Calculated properties

Within HSE06-D3(BJ)//r2SCAN+rVV10 with a ωB97M-V cluster correction, the reaction N-H* + N-B(NH2)2* → (N)2B(NH2)* + NH3 (condensation; following N-H* + BCl3 → N-BCl2* + HCl and then N-BCl2* + NH3 → N-BCl(NH2)* + HCl and then N-BCl(NH2)* + NH3 → N-B(NH2)2* + HCl; the grafted B is bonded to one NH of the surface) on β-Si3N4(0001) slab with 6.0 NH2 and 6.0 NH surface sites per nm² (cell area 1.50 nm²) (remark: not checked against measurements) is found to have a ΔE_rxn (to separated products) of 1.04 eV and a surface reaction energy before desorption of the gaseous product of 1.16 eV.

Within r2SCAN+rVV10//rev-vdW-DF2, SiHCl3* → SiHCl2* + Cl* on Si-terminated PtSi(011) (b < a < c) with 15.8 Si nm⁻² preadsorbed (supercell area of 1.58 nm²) (remark: not checked against measurements; the surface itself rearranges; the layer rearranges into a lower form than its reference; the layer rearranges into a higher form than its reference, and a lower one may exist; the search may have missed a lower arrangement of the layer) is found to have a reaction energy at infinite separation of the adsorbed species of -0.94 eV.